amorphous InGaZnO4 with a low mass density of 5.24 g cm⁻³, In atom (neighbours O at 2.11, 2.15, 2.16, 2.19, 2.27 and 2.35 Å; nearest metal In at 3.14 Å; 4.57 Å from the defect) at an O vacancy holding one H (charge 0; as H on metal; the missing O was bonded to 2 In and 2 Zn; nearest metals Zn at 1.8 Å, Zn at 2.0 Å, Ga at 3.3 Å, In at 3.3 Å and In at 3.4 Å) by HSE06 on r²SCAN geometries (remark: a learned potential made the glass; it may ionize in a larger cell; this form is never the stable one in HSE06) -> s-orbital spin population in the atom's PAW sphere 0.004 electrons, np↑ − np↓ within the atomic PAW sphere 0.000 electrons, d spin density integrated over the atom's PAW sphere 0.000 electrons
amorphous In-Ga oxide (In:Ga = 2:1), O atom (neighbours Ga at 1.82 Å (which has 4 O), In at 2.09 Å (6 O), In at 2.16 Å (4 O); 3.12 Å from the defect) at an O vacancy (charge +1; the missing O was bonded to 2 In and 1 Ga; nearest metals In at 2.0 Å, Ga at 2.0 Å, In at 2.0 Å, In at 3.5 Å and In at 3.9 Å) by DFT-r2SCAN (remark: a learned potential made the glass; the structure isn't a minimum in HSE06; it may ionize in a larger cell; this form is never the stable one in HSE06) -> s-orbital spin population in the atom's PAW sphere 0.008 electrons, np↑ − np↓ within the atomic PAW sphere 0.040 electrons
amorphous In-Ga-Zn-O (In:Ga:Zn = 1:1:2), In atom (neighbours O at 2.02, 2.03, 2.09 and 2.13 Å; nearest metal Zn at 3.19 Å; 5.48 Å from the defect) at an O vacancy with one H 3.4 Å away (charge 0; as H on metal; the missing O was bonded to 1 Ga and 3 Zn; the metals nearest to the vacant site are Zn at 1.8 Å, Ga at 1.8 Å, Zn at 2.9 Å, Zn at 3.4 Å and Zn at 3.4 Å) by LAK on r²SCAN geometries (remark: a learned potential made the glass; this form is never the stable one in HSE06) -> s-orbital spin population in the atom's PAW sphere 0.001 electrons, np↑ − np↓ within the atomic PAW sphere 0.001 electrons, d spin density integrated over the atom's PAW sphere 0.000 electrons
In-Zn-O in the amorphous phase (In:Zn at. ratio 2:1), In atom (neighbours O at 2.07, 2.13, 2.15, 2.18 and 2.22 Å; nearest metal In at 2.93 Å; 5.6 Å from the defect) at an O vacancy holding one H (charge 0; as H on metal; the missing O was bonded to 3 In; nearest metals In at 1.8 Å, In at 2.3 Å, In at 2.3 Å, Zn at 3.1 Å and In at 3.5 Å) by DFT-r2SCAN (remark: a learned potential made the glass; it may ionize in a larger cell; this form is never the stable one in HSE06) -> s-orbital spin population in the atom's PAW sphere 0.002 electrons, np↑ − np↓ within the atomic PAW sphere 0.001 electrons, d spin density integrated over the atom's PAW sphere 0.000 electrons
Ga-Zn-O in the amorphous phase (Ga:Zn at. ratio 1:2), O atom (neighbours Zn at 1.92 Å (which has 3 O), Zn at 1.95 Å (4 O), Zn at 1.97 Å (4 O), Zn at 2.10 Å (4 O); 2.84 Å from the defect) at an O vacancy holding one H (charge 0; as H on metal; the missing O was bonded to 4 Zn; nearest metals Zn at 1.5 Å, Zn at 1.6 Å, Zn at 1.8 Å, Zn at 2.4 Å and Zn at 3.5 Å) by DFT-r2SCAN (remark: a learned potential made the glass; this form is never the stable one in HSE06) -> s-orbital spin population in the atom's PAW sphere 0.005 electrons, np↑ − np↓ within the atomic PAW sphere 0.056 electrons
amorphous In-Ga-Zn oxide (In:Ga:Zn = 2:3:1), In atom (neighbours O at 2.02, 2.09, 2.10, 2.11 and 2.48 Å; nearest metal Ga at 3.13 Å; 5.6 Å from the defect) at an O vacancy holding one H (charge 0; as H on metal; the missing O was bonded to 1 In, 2 Ga and 1 Zn; nearest metals Ga at 1.9 Å, Zn at 2.1 Å, Ga at 2.5 Å, In at 2.7 Å and Ga at 3.3 Å) by DFT-r2SCAN (remark: a learned potential made the glass; it may ionize in a larger cell; this form is never the stable one in HSE06) -> s-orbital spin population in the atom's PAW sphere 0.007 electrons, np↑ − np↓ within the atomic PAW sphere 0.003 electrons, d spin density integrated over the atom's PAW sphere 0.001 electrons
Ga-Zn-O in the amorphous phase (Ga:Zn at. ratio 5:1), Ga atom (neighbours O at 1.87, 1.87, 1.91 and 1.97 Å; nearest metal Ga at 2.69 Å; 4.82 Å from the defect) at an O vacancy holding one H (charge 0; as H on metal; the missing O was bonded to 3 Ga; nearest metals Ga at 1.5 Å, Ga at 2.9 Å, Ga at 3.1 Å, Ga at 3.2 Å and Ga at 3.3 Å) by DFT-r2SCAN (remark: a learned potential made the glass; this form is never the stable one in HSE06) -> s-orbital spin population in the atom's PAW sphere 0.033 electrons, np↑ − np↓ within the atomic PAW sphere 0.041 electrons, d spin density integrated over the atom's PAW sphere 0.021 electrons
Ga-Zn-O in the amorphous phase (Ga:Zn at. ratio 2:1), O atom (neighbours Ga at 1.87 Å (which has 4 O), Ga at 1.94 Å (3 O), Zn at 1.94 Å (3 O); 2.87 Å from the defect) at an O vacancy (charge +1; the missing O was bonded to 2 Ga and 1 Zn; nearest metals Ga at 1.9 Å, Zn at 2.5 Å, Zn at 2.9 Å, Ga at 3.2 Å and Ga at 3.5 Å) by LAK on r²SCAN geometries (remark: a learned potential made the glass; this form is never the stable one in HSE06) -> s-orbital spin population in the atom's PAW sphere 0.016 electrons, np↑ − np↓ within the atomic PAW sphere 0.056 electrons
In-Ga-O in the amorphous phase (In:Ga at. ratio 1:5), O atom (neighbours Ga at 1.87 Å (which has 3 O), In at 2.13 Å (5 O), Ga at 2.15 Å (5 O), In at 2.23 Å (5 O); 3.27 Å from the defect) at an O vacancy holding one H (charge 0; as H on metal; the missing O was bonded to 1 In and 2 Ga; nearest metals Ga at 1.7 Å, In at 1.9 Å, Ga at 2.3 Å, Ga at 3.3 Å and In at 3.4 Å) by DFT-r2SCAN (remark: a learned potential made the glass; this form is never the stable one in HSE06) -> s-orbital spin population in the atom's PAW sphere 0.008 electrons, np↑ − np↓ within the atomic PAW sphere 0.061 electrons
amorphous In-Ga-Zn-O (In:Ga:Zn = 4:1:1), In atom (neighbours O at 2.04, 2.06, 2.20, 2.25, 2.43 and 2.45 Å; nearest metal Zn at 2.94 Å; 5.48 Å from the defect) at an O vacancy with one H 4.0 Å away (charge 0; as H on metal; the missing O was bonded to 3 In and 1 Ga; the metals nearest to the vacant site are In at 1.8 Å, In at 1.9 Å, In at 2.5 Å, In at 3.3 Å and In at 3.4 Å) by DFT-r2SCAN (remark: a learned potential made the glass; it may ionize in a larger cell; this form is never the stable one in HSE06) -> s-orbital spin population in the atom's PAW sphere 0.002 electrons, np↑ − np↓ within the atomic PAW sphere 0.001 electrons, d spin density integrated over the atom's PAW sphere 0.001 electrons
amorphous In-Ga-Zn-O (In:Ga:Zn = 3:1:2), In atom (neighbours O at 2.13, 2.14 and 2.32 Å; H at 2.38 Å; nearest metal Zn at 2.97 Å; 2.38 Å from the defect) with the most spin in its sphere at an O vacancy holding one H (charge 0; as H on metal; the missing O was bonded to 2 In and 1 Ga; nearest metals Ga at 1.8 Å, In at 2.4 Å, In at 2.5 Å, Ga at 3.1 Å and Zn at 3.2 Å) by DFT-r2SCAN (remark: a learned potential made the glass; it may ionize in a larger cell; this form is never the stable one in HSE06) -> s-orbital spin population in the atom's PAW sphere 0.212 electrons, np↑ − np↓ within the atomic PAW sphere 0.069 electrons, d spin density integrated over the atom's PAW sphere -0.001 electrons
amorphous In-Ga-Zn-O (In:Ga:Zn = 1:2:1), Ga atom (neighbours O at 1.83, 1.89 and 1.90 Å; H at 1.58 Å; nearest metal Zn at 3.04 Å; 1.58 Å from the defect) at an O vacancy holding one H (charge 0; as H on metal; the missing O was bonded to 2 Ga and 1 Zn; nearest metals Ga at 1.7 Å, Ga at 1.9 Å, Zn at 2.6 Å, Ga at 3.0 Å and Ga at 3.2 Å) by LAK on r²SCAN geometries (remark: a learned potential made the glass; it may ionize in a larger cell; this form is never the stable one in HSE06) -> s-orbital spin population in the atom's PAW sphere 0.031 electrons, np↑ − np↓ within the atomic PAW sphere 0.029 electrons, d spin density integrated over the atom's PAW sphere 0.003 electrons